Si-terminated bare CoSi2(111) surface (outermost trilayer Si-Co-Si), surface Co atom (bonded to 7 Si, and to Si of the adsorbate; 0.5 Å below the adsorbate-free surface's top heavy atom) beside reacted SiH3Cl (split into SiH3 (on Co and Si) and Cl (on Co and Si)), coverage = 0.91/nm2 by r2SCAN+rVV10 (remark: other products may be lower) => shortest bond length Co-Si 2.21 Å, longest bond length Co-Si 2.40 Å, bond length Co-Si (to the adsorbate) 2.22 Å